First-principles data

Calculations on WPtRh (space group P4/nmm, #129) with DFT-PBEsol yield an incompressibility of 291 GPa. With rVV10, we obtain for bismuth disulfide (space group P-1, #2) an E_f of -0.4 eV atom⁻¹.